{"compound": "LiZn₂GaAl intermetallic", "space_group": "F222", "method": "HSE06 hybrid DFT", "volume [Å³/atom]": 18}